LAK gives GaAlMg2Li2O6 (C2, #5) a mean electron effective mass of 0.41 electron masses.